1. heterostructure of monolayer BN on polar monolayer CuBiP2Se6, √7×√7 on 1×1 cells, rotated by 19°, the polar layer strained to fit: r2SCAN+rVV10 (remark: not checked against measurements) biaxial strain of the CuBiP2Se6 layer 0.77 %, magnitude of the electrostatic potential step across a lone CuBiP2Se6 layer on this lattice 0.280 V, biaxial strain of the BN layer 0.00 %